First-principles data

r2SCAN+U gives V₂FeSbO₈ (Imm2) a theoretical least direct gap of 1.21 eV.
r2SCAN+rVV10 gives VOCl₂ (C2/c) a volume of 19 Å³ per atom.
DFT (r2SCAN) gives RuCrBaH₆ (P4₂/mmc) a density of 4.04 g/cm³ and a cohesive energy of 3.15 eV/atom.
DFT (PBEsol) gives InTaFe₂ (Fm3̄m) an energy of formation of -0.1 eV per atom.
DFT (r2SCAN) gives LuNiGa2 (Cmcm) a theoretical band gap of 0.0 eV.
DFT (r2SCAN) gives RbBaAuO2 (Cmcm) a density of 6.89 g/cm³, an energy above competing phases of -34 meV/atom and a cohesive energy of 4.08 eV/atom.
DFT (r2SCAN) predicts that PdPtAu2 (R-3m) has a net moment of 0.0 μB per atom.
DFT (r2SCAN) predicts that CdAu₂Sm₂ (P4/mbm) (remark: 4f moments left out) has a net moment of 0.0 μB per atom.